Compound & System & Theory & Remark & Interaction energy ΔE_int at 1.6 Å [eV] & Interaction energy ΔE_int at 1.8 Å [eV] & Interaction energy ΔE_int at 2 Å [eV] & Interaction energy ΔE_int at 2.2 Å [eV] & Interaction energy ΔE_int at 2.4 Å [eV] & Interaction energy ΔE_int at 2.6 Å [eV] \\
\hline
Sr + Ag system (two neutral atoms in free space) & most stable electronic state found, E = 0 for the dissociated atoms & scalar-relativistic MP2 & not checked against measurements & 15.52 & 6.653 & 2.563 & 0.526 & -0.526 & -1.034 \\